Ge2Te3 [P-3], (0001) surface | r2SCAN | surface energy: 0.02 J/m²
fcc La [Fm-3m], (111) surface, slab: large | RPBE | adsorption energy of H by RPBE: -0.68 eV
monoclinic Ag2MgMnO4 [No. 10] | r2SCAN+U | bulk modulus: 143 GPa
In5As3Se3 [Pmm2] | r2SCAN+rVV10 | computed least direct gap: 0.40 eV
tetragonal AuInTe2 [No. 121] | r2SCAN+rVV10 | density: 7.06 g/cm³ | energy above competing phases: 8 meV/atom | cohesive energy: 3.14 eV/atom
pyrite-type PdAs2 | r2SCAN | formation energy: -0.34 eV per atom
tetragonal Hf2Ta2Rh [No. 139], (103) face | r2SCAN | work function: 3.86 eV
monoclinic K2Ti3O7 [No. 11] | r2SCAN | formation energy: -3.04 eV per atom
monoclinic Pd5Se2 [No. 15], (310) face | r2SCAN | surface energy: 0.70 J/m²
hexagonal TmMn6Ga2Sn4 [No. 191] | r2SCAN | density: 7.90 g/cm³ | energy above competing phases: 7 meV/atom | states at Fermi level: 0.60 per eV per atom
orthorhombic Zr3S [No. 63], (041) face | r2SCAN+rVV10 | work function: 3.72 eV
BaAu2Bi2 [P21/m] | r2SCAN+rVV10 | volume: 28.4 Å³ per atom